* monoclinic K2NaH2F [Cm], (001) plane strained biaxially by +2.4%: r2SCAN energy relative to the unstrained cell 3.016 meV/atom, mean in-plane stress, positive in tension 1.046 GPa
* orthorhombic B3N2P [Imm2], (100) plane strained biaxially by +1.2%: r2SCAN energy relative to the unstrained cell 4.847 meV/atom, mean in-plane stress, positive in tension 8.643 GPa
* trigonal rubidium tellurite (Rb2TeO3) [P321], (0001) plane strained biaxially by +0.75%: PET-OMAD-S (machine-learned potential) energy relative to the unstrained cell 0.423 meV/atom, mean in-plane stress, positive in tension 0.392 GPa
* Sn2AsS [R-3m], -3.6% uniaxial strain along [11-20], other dimensions held: HISS (remark: doubtful) energy relative to the unstrained cell 9.030 meV/atom
* Cd3Hg2Se5 [I-4m2], -2% uniaxial strain along [100]: PBEsol energy relative to the unstrained cell 1.522 meV/atom, uniaxial stress, positive in tension -0.860 GPa
* monoclinic InAl2GaBAs5 [Cm], (001) plane strained biaxially by +2%: PBEsol energy relative to the unstrained cell 6.524 meV/atom, mean in-plane stress, positive in tension 2.363 GPa
* orthorhombic GaIn4P2As3 [Imm2], (001) plane strained biaxially by +2%: r2SCAN energy relative to the unstrained cell 5.688 meV/atom, mean in-plane stress, positive in tension 1.702 GPa
* orthorhombic iron monoboride (FeB) [Cmcm], +6.75% [100]/[001] shear strain: CHGNet 0.3.0 (machine-learned potential) energy relative to the unstrained cell 7.195 meV/atom, shear stress 4.596 GPa
* rhombohedral Hg5SSeTe3 [R3m], -2% [0001] uniaxial strain: r2SCAN energy relative to the unstrained cell 2.130 meV/atom, uniaxial stress, positive in tension -1.040 GPa
* zincblende cadmium selenide [F-43m], -3% [110] uniaxial strain: SevenNet-l3i5 (machine-learned potential) energy relative to the unstrained cell 3.424 meV/atom, uniaxial stress, positive in tension -1.221 GPa
* monoclinic InAl3Ga3P4Sb3 [Cm], (001) biaxial strain, ε_∥ = +3%, ε_⊥ = 0: PBEsol energy relative to the unstrained cell 19.60 meV/atom, mean in-plane stress, positive in tension 4.049 GPa
* tetragonal In4As2PSb [I-4], (001) plane strained biaxially by +2%: r2SCAN energy relative to the unstrained cell 5.381 meV/atom, mean in-plane stress, positive in tension 1.419 GPa
* trigonal Sc2InGaN4 [P3m1], -0.8% [0001] uniaxial strain: optB88-vdW energy relative to the unstrained cell 0.305 meV/atom, uniaxial stress, positive in tension -0.750 GPa
* hexagonal Y2CN2O2 [P6_3/mmc], [0001] axis strained by +2.25%, remaining dimensions unchanged: r2SCAN energy relative to the unstrained cell 5.295 meV/atom, uniaxial stress, positive in tension 5.324 GPa
* rhombohedral ordered Mg0.5Zn0.5O [R3m], (0001) plane strained biaxially by -1%: LDA energy relative to the unstrained cell 2.333 meV/atom, mean in-plane stress, positive in tension -2.716 GPa
* BeZn4SeTe4 [Imm2], +1.5% biaxial strain in the (100) plane, other dimensions held: PBEsol energy relative to the unstrained cell 4.538 meV/atom, mean in-plane stress, positive in tension 1.837 GPa